* bare MgO(100), surface Mg atom (bonded to 5 O, and to F of the adsorbate; 0.1 Å above the adsorbate-free surface's top heavy atom; one of 4 alike) beside intact adsorbed MoF6, coverage 0.71 per nm²: r²SCAN ΔSCF on r²SCAN+rVV10 geometries (remark: its lab check passed, but had no case like this; a bond of the surface opens) Mg 2p3/2 core-level shift with respect to the substrate line 0.75 eV, Mg 2p3/2 BE shift from the substrate line (initial-state part only) 0.55 eV, relaxation contribution to the Mg 2p3/2 chemical shift with respect to the substrate peak 0.20 eV